Task: estimate the DFT-r2SCAN result for orthorhombic Pt2MoGeSi2 (space group No. 26).
Answer: plasma frequency 3.50 eV, rms Fermi velocity 6.05 ×10⁵ m/s, resistivity times mean free path 25.3 ×10⁻¹⁶ Ω m², lowest plasma frequency 2.51 eV, highest plasma frequency 3.99 eV and resistivity times mean free path along best axis 20.6 ×10⁻¹⁶ Ω m²

Task: estimate the DFT-r2SCAN result for tetragonal AlAu2MgBa (space group No. 119).
Answer: elastic constant (C11) 71.2 GPa, elastic constant (C12) 55.9 GPa, elastic constant (C13) 43.2 GPa, elastic constant (C33) 59.9 GPa, elastic constant (C44) 27.8 GPa and elastic constant (C66) 11.9 GPa

Task: estimate the DFT-r2SCAN result for hexagonal Pd3BaGe2 (space group No. 191).
Answer: nearest neighbours (Pd–Ge) 2.56 Å and nearest neighbours (Ba–Ge) 3.51 Å

Task: estimate the DFT-r2SCAN result for orthorhombic Pd2Rh3Ta3 (space group No. 47) (remark: metallic, and in good metals electrons carry most of the heat).
Answer: bulk over shear modulus 2.42, longitudinal sound speed 5.17 km/s, transverse sound speed 2.67 km/s, mean sound speed 2.99 km/s, Debye temperature 358 K and minimum lattice thermal conductivity 0.95 W/(m K)